Calculations on Pd8Mn2Te [Immm] with r2SCAN yield an electron occupation of the 3d subshell per manganese atom of 5.4, a Mn 3d-band center vs. EF (occupied states) of -3.10 eV, an electron occupation of the 4d subshell per palladium atom of 9.4, a Pd 4d-band center vs. EF (occupied states) of -2.80 eV, an electron occupation of the 5s subshell per tellurium atom of 1.6 and a Te 5s-band center vs. EF (occupied states) of -13.06 eV. Calculations on Zn7Au4Ca3 [C2/m] with r2SCAN yield a C44 of 36.2 GPa, a C55 of 20.9 GPa, a C66 of 23.4 GPa, a C15 of -5.8 GPa, a C25 of -4.9 GPa and a C35 of 4.5 GPa.